Simulation summary

barium cobaltite [Cmcm], (100) face, thickness t = 11.4 Å
functional: r²SCAN+rVV10
γ$_{surf}$: 0.81 J m-2

TiTa2Mo [Immm], (010) surface, 4.6 Å film
functional: LDA (VWN)
near-Fermi-level density of states (DOS, window half-width ≈ 0.2 eV): 1.576 states/eV per atom

barium vanadium oxide (Ba$_3$V$_4$O$_{13}$) [C2/c], substitutional H impurity at the O site (site 1 of 7), 1/26 substitution
functional: PBEsol
total spin magnetic moment of the cell: 1 μ_B
maximum site-projected spin moment: 0.307 μ_B

platinum(IV) sulfide, substitutional Fe impurity at the Pt site in a sheet, Fe doping level: 25%
functional: HSE06
total spin magnetic moment of the cell: 2 μ_B
maximum site-projected spin moment: 2.495 μ_B

gold antimonide (AuSb) [Fm$\bar{3}$m]
functional: BEEF-vdW
average volume per atom: 24.6 A^3/atom

Y$_2$OS$_2$ [P2$_1$/c], (001) face, thickness t = 13.4 Å
functional: HSE06
γ$_{surf}$: 0.79 J m-2

EuFe$_4$Al$_8$ intermetallic [I4/mmm], neutral Al vacancy defect (10-fold site), supercell of 26 atoms
functional: HSE06
near-Fermi-level density of states (DOS, window half-width ≈ 0.4 eV): 0.287 states/eV per atom
electron spin polarization in an energy window around E$_F$: -11.31 %
total spin magnetic moment of the cell: 33.63 μ_B
maximum site-projected spin moment: 6.825 μ_B

CsCd$_2$BO$_3$Cl$_2$ [R32]
functional: SevenNet-l3i5 (machine-learned potential)
formation energy from the elements: -1.72 eV per atom